* orthorhombic GaIn4BSb6 (space group No. 21): DFT (PBEsol) lowest ω_opt(Γ) (< 0 if imaginary) 35.17 cm^-1
* monoclinic ZrAgPO5 (space group No. 15): DFT (PBEsol) (remark: doubtful) orientationally averaged effective hole mass (harmonic average) 3.599 m₀
* rhombohedral Bi2Se3, -3% [0001] uniaxial strain: rVV10 lowest ω_opt(Γ) (< 0 if imaginary) 41.57 cm^-1
* orthorhombic PdSe2F (space group No. 20), ε = +3% along [100], all other strain components zero: r2SCAN meta-GGA (remark: without LO-TO splitting) highest optical phonon frequency at Γ 310 cm^-1
* monoclinic Lu4TeS5 (space group No. 6): HSE06 hybrid DFT average distance between Te and its 3 nearest neighbours 2.913 Å, average distance between S and its 3 nearest neighbours 2.688 Å
* CoPd3Si8 (space group Cmmm): optB86b-vdW near-Fermi-level density of states (DOS, window half-width ≈ 0.4 eV) 0.273 states/eV per atom
* tetragonal RuNi5Nb4Ti2 (space group No. 107): r2SCAN meta-GGA (remark: doubtful: the cell and its end members may not have kept one structure) enthalpy of mixing ΔH_mix from the P4/mmm end members TiNb2Ru3 and TiNb2Ni3 -4.649 meV atom⁻¹
* monoclinic Sr2CN2ClBr (space group No. 8): r2SCAN meta-GGA formation energy per atom -1.8 eV per atom
* orthorhombic SnTe (space group No. 62), (100) biaxial strain, ε = -3%: r2SCAN+rVV10 maximum first-shell Te–neighbour separation r_max 2.973 Å, strain perpendicular to the (100) plane 0.923 %
* monoclinic GeSi3C3Sn (space group No. 6): r2SCAN meta-GGA V/N 14 Å3/atom
* Li2AgSO4F (space group P-42m): SevenNet-l3i5 (machine-learned potential) V/N 12 Å3/atom
* trigonal ZnHgCdTe3 (space group No. 156): r2SCAN meta-GGA (remark: without LO-TO splitting) highest optical phonon frequency at Γ 176 cm^-1
* trigonal AlGaInP3 (space group No. 156): r2SCAN meta-GGA lattice parameter a 3.961 Å, unit-cell edge length c 9.751 Å, ρ 3.816 g/cc, mean nearest-neighbour distance 2.390 Å, minimum first-shell coordination distance d_min of In 2.490 Å, maximum first-shell In–neighbour separation r_max 2.547 Å
* trigonal Al6P5As (space group No. 156), under 1.5 GPa: DFT-LDA theoretical VBM–CBM gap 1.2 eV
* rhombohedral Bi2Sr3Se6 (space group No. 166), -1% [1-100] uniaxial strain: rVV10 lowest ω_opt(Γ) (< 0 if imaginary) 23.93 cm^-1
* monoclinic Cd2BrCl5 (space group No. 5): GW (G0W0@HSE06) theoretical VBM–CBM gap 6.0 eV